First-principles data

r2SCAN+rVV10 predicts that H2 adsorbed on amorphous WO3 with 4.1 OH per nm² (a model of tungsten's native oxide), carrying the product of O-H* + MoCp2H2 → O-MoH2(C5H5)* + CpH (1.46 nm² surface unit cell) (remark: one patch of a glass that a learned potential made) has a closest-contact distance r<sub>min</sub> from adsorbate H to surface H of 2.00 Å and a net QTAIM (Bader) charge of the adsorbed species of 0.01 e. r2SCAN+rVV10 gives H2 adsorbed on amorphous HfO<sub>2</sub> with 6.7 OH per nm², carrying the product of O-H* + MoOF<sub>4</sub> → O-MoOF<sub>3</sub>* + HF (1.19 nm² surface unit cell) (remark: one patch of a glass that a learned potential made; the precursor's own reaction is doubtful) a closest-contact distance r<sub>min</sub> from adsorbate H to surface H of 2.26 Å and a net QTAIM (Bader) charge of the adsorbed species of 0.00 e. r2SCAN+rVV10 predicts that bis(cyclopentadienyl)nickel adsorbed on amorphous Si3N4 with 4.3 NH2 and 4.3 NH per nm² (1.16 nm² cell) (remark: one patch of a glass that a learned potential made; the slab has a lower form) has a closest-contact distance r<sub>min</sub> from adsorbate H to surface H of 2.15 Å and a net QTAIM (Bader) charge of the adsorbed species of -0.01 e. r2SCAN+rVV10 gives H2O adsorbed on a full inhibitor layer of 1,3-dimethylimidazol-2-ylidene (bound by IMe → C5H7N2* + ½ H2; 3.4 per nm²) on bare W(110) (1.48 nm² cell) a closest-contact distance r<sub>min</sub> from adsorbate H to surface H of 1.91 Å and a net QTAIM (Bader) charge of the adsorbed species of -0.06 e.